Calculated properties

(110) ScZrCu₂ surface in P4/mmm, 9.0 Å thin film / PBE (remark: doubtful: it includes the strain energy of another functional's geometry) / surface energy σ: 1.35 J/m2
layered LiCoO2 in R-3m, (11-20) surface, 5.7 Å film / PBE / surface energy σ: 2.00 J/m2
(001) Co₅Pt surface in P2/m, 12.2 Å thin film / PBEsol / surface energy σ: 2.70 J/m2
(110) NbP surface in I4₁md, 5.9 Å thin film / MACE-MPA-0+D3(BJ) (machine-learned potential) / surface energy σ: 2.67 J/m2
(010) marcasite FeTe₂ surface, 15.4 Å thin film / PBE (remark: doubtful: it includes the strain energy of another functional's geometry) / surface energy σ: 0.88 J/m2
VW2CN2 in Amm2, (010) surface, 4.3 Å film / r2SCAN+rVV10 (remark: doubtful: it includes the strain energy of another functional's geometry) / surface energy σ: 3.44 J/m2
(112̄0) CoPdNi surface in P3m1, 3.9 Å thin film / PET-OMat-S (machine-learned potential) / surface energy σ: 1.89 J/m2
(110) Na₄H₃F surface in P4/mmm, 7.2 Å thin film / PBE / surface energy σ: 0.21 J/m2
(001) Cu₂Sb surface in P4/nmm, 12.3 Å thin film / PBE / surface energy σ: 0.45 J/m2
(0001) hexagonal GeO₂ surface, 9.5 Å thin film / PBE+D3(BJ) / surface energy σ: 0.98 J/m2
Pt in Fm-3m, (001) surface, 13.9 Å film / MACE-MPA-0 (machine-learned potential) / surface energy σ: 2.04 J/m2; vs experiment: Pt (Fm-3m): mean surface energy = 2.28 J/m² (at the melting point)
(001) Ta₂O₅ surface in C2/m, 13.8 Å thin film / PBEsol / surface energy σ: 0.99 J/m2
(100) Na₄PdPtAs₄ surface in C2/m, 20.4 Å thin film / MACE-MPA-0 (machine-learned potential) / surface energy σ: 0.27 J/m2
(010) B33 ZrNi surface in Cmcm, 10.0 Å thin film / LDA (remark: doubtful: it includes the strain energy of another functional's geometry) / surface energy σ: 1.86 J/m2
(0001) trigonal Te surface, 17.9 Å thin film / MACE-MPA-0 (machine-learned potential) (remark: doubtful) / surface energy σ: 0.27 J/m2
(010) ordered PtGe₀.₅Si₀.₅ surface in Pmc2₁, 12.2 Å thin film / PBE / surface energy σ: 1.60 J/m2
(112̄0) MoRuN₂ surface in P6₃/mmc, 4.3 Å thin film / PBE / surface energy σ: 1.82 J/m2
(100) B₂Te₅ surface in I4/m, 4.0 Å thin film / PBE+D3(BJ) (remark: doubtful: it includes the strain energy of another functional's geometry) / surface energy σ: 0.48 J/m2
(110) LiSc surface in P4/mmm, 12.5 Å thin film / PBEsol / surface energy σ: 0.93 J/m2
(100) HfGeO₄ surface in Cmmm, 9.8 Å thin film / PBE (remark: doubtful: it includes the strain energy of another functional's geometry) / surface energy σ: 0.90 J/m2
(110) chalcopyrite AgGaS₂ surface, 8.0 Å thin film / revPBE (remark: doubtful: it includes the strain energy of another functional's geometry) / surface energy σ: 0.21 J/m2
(100) ordered NiGe₀.₅Si₀.₅ surface in P2₁, 4.6 Å thin film / PBE (remark: doubtful: it includes the strain energy of another functional's geometry) / surface energy σ: 0.56 J/m2
Zr2Ni in I4/mcm, (101) surface, 6.0 Å film / PBE (remark: doubtful: it includes the strain energy of another functional's geometry) / surface energy σ: 1.92 J/m2
beta-tin Si in I41/amd, (001) surface, 5.3 Å film / PBEsol (remark: doubtful: it includes the strain energy of another functional's geometry) / surface energy σ: 0.97 J/m2; vs experiment: Si (Fd-3m): surface energy = 1.24 J/m² (single crystal, solid-vapour)
(112̄0) ScInAlN₃ surface in P3m1, 6.3 Å thin film / PET-OMAD-S (machine-learned potential) / surface energy σ: 2.07 J/m2
γ-MoC in P-6m2, (11-20) surface, 5.8 Å film / MACE-MPA-0 (machine-learned potential) / surface energy σ: 3.06 J/m2
(110) beta-Mn₂V₂O₇ surface, 10.2 Å thin film / r2SCAN (remark: doubtful: it includes the strain energy of another functional's geometry) / surface energy σ: 0.64 J/m2
PtNiCuAl3 in P4mm, (110) surface, 4.2 Å film / SevenNet-l3i5 (machine-learned potential) / surface energy σ: 1.12 J/m2
(0001) Cu₂HfP₂ surface in P3̄m1, 6.1 Å thin film / r2SCAN (remark: doubtful: it includes the strain energy of another functional's geometry) / surface energy σ: 0.72 J/m2
(112̄0) BaSrPI surface in R3m, 6.9 Å thin film / PBEsol / surface energy σ: 0.64 J/m2
beta-Sn in I41/amd, (001) surface, 6.3 Å film / LDA (remark: doubtful: it includes the strain energy of another functional's geometry) / surface energy σ: 0.45 J/m2; vs experiment: Sn (I41/amd): mean surface energy = 0.68 J/m² (solid at melting point)
(110) TaCo₂Al surface in P4/mmm, 9.8 Å thin film / PET-OMat-S (machine-learned potential) / surface energy σ: 2.25 J/m2